Simulation summary

crystal	symmetry	method	heat of formation [eV atom⁻¹]
RbKPtF6	P312	PBEsol	-2.14